First-principles data

PBE0 predicts that Al on Hf's site next to Sc on Hf's site in HfO2 (Pca21) has a binding energy (positive if they attract) (Al_Hf(-1) + Sc_Hf(-1) → Al_Hf–Sc_Hf(-2)) of -0.08 eV.